* film of tetragonal Ba₂PbO₄(110) on cubic SrO(100): r²SCAN+rVV10 interface separation energy 0.946 J m⁻², closest atomic contact across the interface 2.31 Å, interface dipole (ID) 1.43 eV
* NbSi₂ on CdTe(110): r²SCAN with HSE06 band edges (remark: this method failed a lab check: a barrier's change between two contacts on one III–V crystal; this method failed a lab check: a barrier's change between two nitrides or other such compounds on Si or Ge) n-type barrier height -0.208 eV, p-type barrier height 1.45 eV
* Fm-3m YN(100) on Fd-3m Ge(100): r²SCAN+rVV10 with HSE06 band edges ΔEv (film relative to the substrate) -1.49 eV, ΔEc (film relative to the substrate) -1.10 eV
* tetragonal ThOS(001) deposited on cubic BaSnO₃(100), lattice match 3: r²SCAN+rVV10 with HSE06 band edges ΔEv (film relative to the substrate) 1.16 eV, ΔEc (film relative to the substrate) 0.423 eV